DFT results

| formula | symmetry | theory | remark | E_form [eV atom⁻¹] | expt. |
|---|---|---|---|---|---|
| tetragonal Nb-Co-Al compound NbCo2Al | P4/mmm | SevenNet-l3i5 (machine-learned potential) | - | -0.34 | - |
| cubic germanium(IV) sulfide (GeS2) | Pa-3 | PBE+D3(BJ) | - | -0.09 | GeS2 (phase not stated): formation enthalpy = -0.4332 eV/atom (298 K) |
| orthorhombic ordered Sb2S1.5Te1.5 | Immm | DFT (LDA) | - | 0.00 | - |
| rhombohedral titanium tungsten antimonide (Ti3W3Sb2) | R32 | DFT (LDA) | doubtful: it includes the strain energy of another functional's geometry | -0.20 | - |
| trigonal ZrSi4C5 | P3m1 | DFT (PBEsol) | - | -0.11 | - |
| orthorhombic Sn2SbVO6 | Amm2 | DFT (PBE) | doubtful: it includes the strain energy of another functional's geometry | -1.49 | - |
| rhombohedral cadmium manganese oxide (CdMn3O7) | R-3 | PBE+U | - | -1.76 | - |
| cubic antiperovskite lithium oxide bromide | - | DFT (r2SCAN) | - | -1.90 | - |
| orthorhombic InGaNSb | Pmm2 | DFT (r2SCAN) | - | 0.03 | - |
| monoclinic Ti3Hf2C2N3 | Cm | SevenNet-0 (machine-learned potential) | - | -1.48 | - |
| Fe3PtNi | P4mm | DFT (PBEsol) | - | -0.04 | - |
| rhombohedral ordered Sn0.625Si0.375 | R3m | PET-OMat-S (machine-learned potential) | - | 0.15 | - |
| Cu2CoAuP2 | Pmn21 | r2SCAN+rVV10 | doubtful: it includes the strain energy of another functional's geometry | -0.01 | - |
| AuNi2Sn | Fm-3m | DFT (PBE) | - | -0.13 | - |
| orthorhombic IrPS | Pmn2_1 | DFT (LDA) | - | -0.86 | - |
| trigonal ordered LiGaS0.5Se1.5 | P3m1 | optB88-vdW | - | -0.64 | - |
| orthorhombic WZrGe2Si2 | Amm2 | PET-OMAD-S (machine-learned potential) | - | -0.30 | - |
| rhombohedral ordered Mg0.2Cd0.4Zn0.4O | R3m | MACE-MPA-0 (machine-learned potential) | - | -1.59 | - |
| monoclinic sodium iron tin oxide (NaFeSn2O6) | C2/c | DFT (PBEsol) | not the ground state | -1.52 | - |
| trigonal Ge2InGaS5 | P3m1 | rev-vdW-DF2 | - | -0.49 | - |
| tetragonal lutetium chromium silicide (LuCr4Si8) | I4/mmm | DFT (PBE) | - | -0.24 | - |
| tetragonal SnSi2Ge3 | I-4m2 | DFT (LDA) | - | 0.06 | - |
| monoclinic Ga6P3AsSb2 | Pm | r2SCAN+rVV10 | doubtful: it includes the strain energy of another functional's geometry | -0.33 | - |
| monoclinic tin titanium sulfide (Sn2TiS6) | C2/m | rev-vdW-DF2 | - | -0.77 | - |